Simulation summary

Q: What does r2SCAN meta-GGA give for TaFe2B4 [Immm, No. 71]?
A: The total magnetic moment per atom is 0.35 μB/atom.

Q: What does evGW0@PBEsol give for Zn2HfSe4 [I-42m, No. 121]?
A: The theoretical band gap is 2.64 eV.

Q: What does DFT (PBEsol) give for Mg2Hg3Te5 [I-4m2] (-0.8% biaxial strain in the (001) plane)?
A: The theoretical direct band gap is 0.280 eV.

Q: What does DFT (PBEsol) give for Ba3Mg6Pt3Ag2Au [Fmm2, No. 42] (biaxially strained by -1.5% in the (010) plane)?
A: The total energy per atom referenced to zero strain is 2.988 meV per atom and the mean in-plane normal stress in the tension-positive convention is -1.403 GPa.

Task: estimate the TM result for ScNiCuAl [P-3m1, No. 164] (remark: doubtful: it includes the strain energy of another functional's geometry).
Answer: heat of formation -0.44 eV/atom

Q: What does PBEsol+SOC give for CeCuPb [P6_3/mmc, No. 194]?
A: The total magnetic moment per atom is 0.30 μB/atom.

Task: estimate the PET-OMat-S (machine-learned potential) result for Li2NiIn [F-43m].
Answer: arithmetic mean of the Voigt and Reuss shear moduli 25.49 GPa, E_VRH 66.53 GPa, elastic modulus C11 73.13 GPa, elastic modulus C12 48.67 GPa, elastic modulus C44 41.50 GPa and Poisson's ratio (Voigt–Reuss–Hill average) 0.305

Measurements on unstrained CoPt3 (L1_2 ordered, Pm-3m) find an ordered moment of 1.64 μB (for Co, bulk, chemically ordered, polarized neutron scattering).
Task: estimate the r2SCAN meta-GGA result for CoPt3 [Pm-3m] (-1% uniaxial strain along [001]).
Answer: DOS within ~0.2 eV of E_F 0.798 states/eV per atom, mean Fermi speed 4.230 10⁵ m/s, degree of spin polarisation around E_F -16.87 % and highest spin magnetic moment among all atomic sites 2.203 μ_B